Calculated properties

We ran r2SCAN meta-GGA on an O atom (bonded to 3 In; 2.87 Å from the defect) at interstitial H (charge -1; as H on metal; nearest metals Zn at 1.6 Å, In at 2.0 Å, Zn at 2.5 Å, Zn at 2.5 Å and Ga at 3.0 Å) in amorphous InGaZnO4 (remark: such values missed their lab check; a learned potential made the glass; usually not the lowest form at this charge) and found that its ¹⁷O NMR quadrupolar coupling parameter C_Q is 3.42 MHz and its quadrupolar asymmetry parameter ηQ is 0.23.